An In atom (with a share of the trapped electrons; neighbours O at 2.16, 2.17, 2.19 and 2.23 Å; nearest metal In at 2.81 Å; 1.52 Å from the defect) at an O vacancy (charge 0; the missing O was bonded to 3 In and 1 Zn; nearest metals In at 1.5 Å, In at 2.0 Å, In at 2.4 Å, Zn at 2.5 Å and Zn at 3.1 Å) in non-crystalline InGaZnO4 was studied in HSE06 on r2SCAN geometries (remark: such values missed their lab check, which had only other elements; a learned potential made the glass; the sign means little, as η is near 1), where its C_Q (e²qQ/h) of ¹¹⁵In equals -110 MHz and its ηQ equals 0.90.